Calculated properties

[r2SCAN+rVV10] rhombohedral NaNdSeS (R3m, rhombohedral): mean electron mass = 0.51 m_e
[r2SCAN] Ba2Ca(PO4)2 (C2/m): electrons per atom (filled shells, Ba 5p) = 5.9, band centre from the valence band top (filled shells, Ba 5p) = -10.10 eV, electrons per atom (filled shells, P 3p) = 1.0, band centre from the valence band top (filled shells, P 3p) = -4.48 eV, electrons per atom (filled shells, O 2p) = 5.2, band centre from the valence band top (filled shells, O 2p) = -2.20 eV
[HSE06] Na2CaZnAs2 (Pmc21): computed band gap = 0.96 eV
[r2SCAN] Mg4Pt2Ga3 (C2/m): plasma frequency = 4.62 eV, rms Fermi velocity = 7.58 ×10⁵ m/s, resistivity times mean free path = 18.7 ×10⁻¹⁶ Ω m², lowest plasma frequency = 3.74 eV, highest plasma frequency = 5.42 eV, resistivity times mean free path along best axis = 14.6 ×10⁻¹⁶ Ω m²
[r2SCAN] PrMgNi4 (F-43m): mean Bader basin volume (Pr) = 18.7 Å³, mean Bader basin volume (Mg) = 6.2 Å³, mean Bader basin volume (Ni) = 15.8 Å³
[r2SCAN+rVV10] monoclinic RbLiPuS3 (P2_1/m, monoclinic): volume = 26.2 Å³/atom
[r2SCAN] ScTa4C5 (R-3m): unscreened plasma energy of free electrons = 5.40 eV, least unscreened plasma energy over polarisations = 5.16 eV, lowest plasmon = 23.01 eV, plasmonic quality −ε1/ε2 at 633 nm = 0.14, sunlight absorbed by an opaque piece = 42 %, daylight through a 10 nm film = 46 %
[r2SCAN] monoclinic AgV2S4 (C2/m, monoclinic): elastic constant (C11) = 80.8 GPa, elastic constant (C12) = 42.2 GPa, elastic constant (C13) = 44.8 GPa, elastic constant (C22) = 137 GPa, elastic constant (C23) = 49.2 GPa, elastic constant (C33) = 120 GPa
[r2SCAN+U] orthorhombic MnGa2TeO8 (Cmmm, orthorhombic): sizes of spin moments (with spin-orbit coupling, Mn) = 2.61 μB
[r2SCAN] tetragonal FeIr6Ga (P4/mmm, tetragonal): states at Fermi level with spin-orbit coupling = 0.90 per eV per atom
[r2SCAN] orthorhombic Nb2Ni3Ru3 (Pmmm, orthorhombic): reflectance (450 nm) = 64 %, reflectance (550 nm) = 66 %, reflectance (633 nm) = 65 %, reflectance (650 nm) = 65 %
[r2SCAN shifted to the HSE06 gap] monoclinic SrP2O6 (C2/c, monoclinic): refractive index at 589 nm (nearly perpendicular to the ab plane) = 1.56, refractive index at 589 nm (along b) = 1.59, refractive index at 589 nm (at 3° from a) = 1.59; vs experiment: SrP2O6 (amorphous): refractive index = 1.5614 (at 546 nm, metaphosphate glass)
[r2SCAN] rhombohedral TaNbAuC (R3m, rhombohedral) (remark: metallic, and in good metals electrons carry most of the heat): bulk over shear modulus = 2.85, longitudinal sound speed = 4.83 km/s, transverse sound speed = 2.36 km/s, mean sound speed = 2.65 km/s, Debye temperature = 321 K, minimum lattice thermal conductivity = 0.88 W/(m K)
[r2SCAN+U] monoclinic Ca2ZrWO6 (P2_1/c, monoclinic): field gradient Vzz (Ca) = -2.23 ×10²¹ V/m², field gradient's asymmetry (Ca) = 0.31, quadrupole coupling size (Ca) = 2.20 MHz, highest NQR line (Ca) = 0.467 MHz, field gradient Vzz (Zr) = -5.73 ×10²¹ V/m², field gradient's asymmetry (Zr) = 0.56
[HSE06] tetragonal LaAgTiO4 (P4/nmm, tetragonal): computed least direct gap = 3.30 eV, computed band gap with spin-orbit coupling = 3.03 eV
[r2SCAN+rVV10] C2F4 (P21/c): computed least direct gap = 5.47 eV
[r2SCAN+rVV10] monoclinic Ba5YS6 (C2/m, monoclinic): permittivity at 633 nm (ε1) = 3.4, permittivity at 633 nm (ε2) = 0.14
[r2SCAN] cubic NbMnFeGe (F-43m, cubic): largest spin moment within a sphere = 2.51 μB
[r2SCAN with spin–orbit coupling] trigonal K3As2Br6Cl3 (P-3m1, trigonal): valence spin splitting = 0.00 meV, valence spin splitting coefficient α = 0.00 eV Å, conduction spin splitting = 0.00 meV, conduction spin splitting coefficient α = 0.00 eV Å
[r2SCAN] hexagonal ErAuSn (P6_3mc, hexagonal): reflectance (450 nm) = 55 %, reflectance (550 nm) = 56 %, reflectance (633 nm) = 55 %, reflectance (650 nm) = 54 %
[r2SCAN] Cs3KCu2F9 (P-3m1): volume = 16.6 Å³/atom
[r2SCAN] YAu2Ge2 (I4/mmm): mean interband ε2 from 800 to 2500 nm = 29
[r2SCAN] orthorhombic BaSnSi2O6 (Cmcm, orthorhombic), 119Sn Mössbauer parameters: isomer shift against CaSnO3 or SnO2 (Sn) = 2.86 mm/s, quadrupole splitting (Sn) = 1.19 mm/s, field gradient Vzz (Sn) = -14.3 ×10²¹ V/m², field gradient's asymmetry (Sn) = 0.05
[HSE06] cubic perovskite CsMgF3: computed band gap = 9.09 eV
[r2SCAN+rVV10] monoclinic CH8BeF4LiNO (P2_1/c, monoclinic): electron mass within layers = 0.80 m_e, electron density of states mass = 1.1 m_e, effective density of conduction states at 300 K = 2.9e+19 per cm³, distance to the next conduction band = 0.37 eV, hole mass = 25 m_e, hole mass within layers = 17 m_e
[r2SCAN] monoclinic Na3SbO4 (P2/c, monoclinic): elastic constant (C11) = 139 GPa, elastic constant (C12) = 30.8 GPa, elastic constant (C13) = 41.4 GPa, elastic constant (C22) = 153 GPa, elastic constant (C23) = 46.8 GPa, elastic constant (C33) = 179 GPa
[r2SCAN+U] trigonal KCdPuCl6 (P-31c, trigonal): other spins edge below the valence band top = 1.77 eV, other spins edge above the conduction band bottom = 1.27 eV
[r2SCAN+rVV10] monoclinic BaGa2Cl8 (P2/c, monoclinic): hole density of states mass = 6.5 m_e, effective density of valence states at 300 K = 4.2e+20 per cm³, distance to the next valence band = 0.00 eV
[r2SCAN] Pt9Cu2Zn (P4/mmm): energy of formation = -0.22 eV/atom
[r2SCAN] monoclinic CaFe2Ge2 (C2/m, monoclinic): energy of formation = -0.31 eV/atom
[r2SCAN] orthorhombic Sc2NiCuGa4 (Amm2, orthorhombic): volume = 15.5 Å³/atom
[r2SCAN] tetragonal CaFePdGe2 (I-4m2, tetragonal): mean spins with what they induce (Fe) = 2.87 μB